First-principles data

Calculations on Y-site Sb in cubic yttrium(III) oxide (on the Y site with 6 O neighbours at a mean 2.28 Å, net spin 1 μB at charge -3 and 0 μB at charge -4) with HISS (remark: it has rearranged away from the named sites; one charge is never the lowest (negative U); the same atoms are lower as another defect; such values missed their lab check) yield a vertical photoionization energy (electron release from charge -4) of 1.77 eV.
Calculations on the transition state of F penetration into the stepped Rh(211) surface (the most weakly bound atom of an adsorbed layer of 5.6 F atoms/nm² (4 per cell), with the others left on the surface, between its most stable site on the surface and that up to 2.15 Å deep) with rev-vdW-DF2 (remark: the saddle leads to a state with a displaced host atom) yield a vibrational frequency of F in the fixed host (lower of two modes across the path) of 348 cm⁻¹ and a vibrational frequency of F in the fixed host (higher of two modes across the path) of 395 cm⁻¹.
Calculations on sphalerite-structure ZnO:(Na,Ga) with 8.33 at.% Na and 8.33 at.% Ga relative to all cations (stress-free, one quasi-random Zn40Na4Ga4O48 cell) with r²SCAN+rVV10 yield an effective coordination number of Zn of 3.9, a mean bond length of Zn of 1.964 Å, an effective coordination number of Ga of 3.9, a mean bond length of Ga of 1.863 Å, an effective coordination number of Na of 4.0 and a mean bond length of Na of 2.183 Å.
With PBE0-D3(BJ) on r²SCAN+rVV10 geometries, we obtain for the reaction Al-O + HBr → Al-Br + H-O of one molecule with one Al-O bond in Al₂SiO₅ (amorphous) (at one 1.75 Å bond picked as typical, with the attacked Al bonded to 4 O, and the leaving O to 3 Al at angles of 93° and 146° to the bond) (remark: the same calculation in r2SCAN+rVV10 missed its lab check on reaction energies; a learned potential made the glass; other bonds change too; the search is unsure in glasses with a metal; the molecule splits at another bond first) a reaction energy (from the free gas and the empty glass, negative if favourable) of 0.87 eV.
With r2SCAN meta-GGA, we obtain for La-site Bi in rhombohedral lanthanum aluminum oxide (remark: this charge state isn't settled) a Bader charge of the Bi atom (defect charge -2) of 0.94 e.
Calculations on the etch step (*O)SiF2(CH3) + HF(g) + NH3(g) → *OH + NH3(g) + SiF3(CH3)(g) (HF breaking the last Si-O back bond, with NH3 as the proton's relay) on hydroxylated α-cristobalite SiO₂(101) (4.9 OH/nm², single silanols) (1.63 nm² cell) with HSE06-D3(BJ)//r²SCAN+rVV10 with a CCSD(T) cluster correction (remark: r2SCAN+rVV10 missed its lab check on barriers; a barrierless path may exist; a higher saddle may lie on the way; a proton is already shared or passed in the adsorbed state; the saddle covers only a later part of the step) yield an activation barrier (from the adsorbed state) of 0.77 eV and an overall barrier (largest rise from any state to a later one, desorption included) of 1.60 eV.
With DFT-LDA, we obtain for rs-SrO (16-f.u. supercell, 2 Sr replaced with Mg) (one quasi-random cell, stress-free, space group Cm, pseudocubic axes a ≤ b ≤ c) (remark: not checked against measurements; includes local shifts around the defects) a mean polar displacement of Sr along a of 0.014 Å, a mean polar displacement of Sr along b of 0.034 Å, a mean polar displacement of Sr along c of 0.034 Å and an ionic polarization from formal charges of 9.0 μC/cm².
With HSE06-D3(BJ)//r²SCAN+rVV10, we obtain for the etch step (*Ge)Ge(OH)3 + H2O(g) → *GeH + Ge(OH)4(g) (H2O breaking the last Ge-Ge back bond; once the site has reacted with 2 H2O) on (111) surface of germanium with every outermost atom terminated by a single hydrogen atom (1.25 nm² cell) (remark: its k-points omit Γ, so the gap may be too wide; may include the relief of strain in an etched pit) a computed gap of the thin slab with its surface states (after the step, with any gaseous product gone) of 1.90 eV, a highest occupied level of the slab (after the step, with any gaseous product gone, relative to vacuum) of -4.89 eV and a lowest unoccupied level of the slab (after the step, with any gaseous product gone, relative to vacuum) of -3.00 eV.
With PBEsol with a finer k-mesh on r²SCAN+rVV10 geometries, we obtain for a hexagonal wurtzite Ga₀.₆₇Sc₀.₃₃N(0001) slab between the Ru-terminated (001) surfaces of two RuAl electrodes shorted together (8 cation planes thick, ordered alloy with zigzag chains of the rarer cation, CsCl-type RuAl strained to fit the film, single domain) (remark: the same calculation in HSE06 missed its lab check; an interface reacted) an electron barrier (interface that the polarization points away from) of 1.46 eV, an electron barrier (interface that the polarization points toward) of 0.96 eV, a hole barrier (interface that the polarization points away from) of 1.57 eV and a hole barrier (interface that the polarization points toward) of 2.07 eV.
Calculations on a Ga antisite on the As site adjacent to As-site N in ZB gallium monoarsenide (charge +1, spin 1/2, about C1 symmetry, nucleus: As with 4 Ga at 2.44 to 2.54 Å, 3.83 Å from the atom with the most spin) with HSE06 hybrid DFT (remark: the isotropic part lacks core polarization; in a test radical the isotropic part was over 25% off the all-electron value) yield an isotropic ⁷⁵As hyperfine coupling a of 46.7 MHz and an axial ⁷⁵As hyperfine coupling b (A∥ = a + 2b) of 20.1 MHz.
Calculations on the reaction O-GaEt2* + O3 → O-GaEt(CH2CH2-OOOH)* (oxidant's insertion; following O-H* + GaEt3 → O-GaEt2* + C2H6; the grafted Ga is bonded to one O and one OH of the surface) on hydroxylated beta-Ga₂O₃ (010) surface with 5.8 terminal and 5.8 bridging OH groups per square nanometre (1.37 nm² cell) with rev-vdW-DF2//r²SCAN+rVV10 (remark: not checked against measurements; an electron probably moves on adsorption; the surface has already gained unpaired spins) yield an adsorption energy before reaction (negative if bound) of -0.94 eV.
Calculations on the cleavage of the Si–N bond of the silicon nitride cluster model SiF₃-NHSiH₃ by H₃PO₄ in aqueous solution (6 further explicit waters, etchant at 1 mol/L, associative path) with r²SCAN-D4/SMD//B3LYP-D4 (remark: this method missed its lab check; ωB97M-V's Si-N barriers are far below those from measured etch rates) yield a Gibbs energy barrier at 25 °C (largest rise from the reactants or any minimum reached first) of 40.0 kJ/mol and a log10 of the Eyring rate per bond in s⁻¹ (25 °C, 1 mol/L of etchant) of 5.8.